Simulation summary

At the r²SCAN level, Se<sub>Ge</sub> in alpha-germanium (most favourable atomic arrangement for each defect charge) shows a one third of the trace of the isotropic elastic dipole tensor, Tr(P)/3, in the 0 charge state (positive if the defect expands the lattice) of 7.1 eV.
At the HSE level, Sn<sub>Zn</sub> in cubic zinc telluride (most favourable atomic arrangement for each defect charge) (remark: not checked against measurements) shows an elastic dipole P at charge +2, Fermi level at the valence band maximum, with P<sub>ij</sub> = P δ<sub>ij</sub> (positive for expansion of the host) of 7.6 eV.
At the DD-r2SCAN level, Sc on Zn's site in zinc-blende ZnS [F-43m] (in its lowest form at each charge) (remark: not checked against measurements) shows an elastic dipole P at charge +1, Fermi level at the valence band maximum, with P<sub>ij</sub> = P δ<sub>ij</sub> (positive for expansion of the host) of 6.6 eV.
At the RPBE level, Hf on Ta's site in rock-salt TaC [Fm-3m] (remark: not checked against measurements) shows a principal value of the isotropic elastic dipole tensor, P (positive = expansive) of 4.6 eV.
According to DD-r2SCAN, Nb<sub>In</sub> in zinc-blende indium phosphide (most favourable atomic arrangement for each defect charge) has an elastic dipole P at charge +2, Fermi level at the valence band maximum, with P<sub>ij</sub> = P δ<sub>ij</sub> (positive for expansion of the host) of 0.4 eV.
According to r²SCAN, Zn<sub>i</sub> in α-calcium fluoride (in the most stable geometry along its diffusion pathway) (remark: not checked against measurements) has a one third of the trace of the isotropic elastic dipole tensor, Tr(P)/3, in the 0 charge state (positive if the defect expands the lattice) of 12.3 eV.
According to r²SCAN, Ag<sub>Zn</sub> in sphalerite zinc selenide (most favourable atomic arrangement for each defect charge) (remark: not checked against measurements) has an elastic dipole P at charge -1, Fermi level at the valence band maximum, with P<sub>ij</sub> = P δ<sub>ij</sub> (positive for expansion of the host) of 2.8 eV.